DFT results

- BaCu3Pd4O12 (space group Im-3): r2SCAN+U density of states at the Fermi level 0.18 per eV per atom
- TaMoRh6 (space group P4/mmm): r2SCAN density of states at the Fermi level 0.58 per eV per atom
- Mg3Rh3Ga2 (space group Immm): r2SCAN density of states at the Fermi level 0.21 per eV per atom
- CaPd2Pt (space group R-3m): r2SCAN density of states at the Fermi level 0.71 per eV per atom
- Pt4AlSi (space group P4/mmm): r2SCAN density of states at the Fermi level 0.14 per eV per atom
- Ca2Au15Sn2 (space group R-3m): r2SCAN density of states at the Fermi level 0.33 per eV per atom
- MgRhGa2 (space group Cmcm): r2SCAN density of states at the Fermi level 0.34 per eV per atom
- YSc (space group Pmma): r2SCAN density of states at the Fermi level 0.84 per eV per atom
- Sc4SnC2Te (space group P-6m2): r2SCAN density of states at the Fermi level 0.42 per eV per atom
- Sr3Co2Ge7 (space group Cmmm): r2SCAN density of states at the Fermi level 0.53 per eV per atom
- Fe8Co2Ni (space group C2/m): r2SCAN density of states at the Fermi level 0.48 per eV per atom
- MgAu7Al2 (space group I4/mmm): r2SCAN density of states at the Fermi level 0.28 per eV per atom
- Li2CuP (space group P6_3/mmc): r2SCAN density of states at the Fermi level 0.089 per eV per atom
- PdCuAuIn (space group F-43m): r2SCAN density of states at the Fermi level 0.31 per eV per atom
- AgCd (space group Pm-3m): r2SCAN density of states at the Fermi level 0.25 per eV per atom
- MgZnIn (space group P6_3/mmc): r2SCAN density of states at the Fermi level 0.33 per eV per atom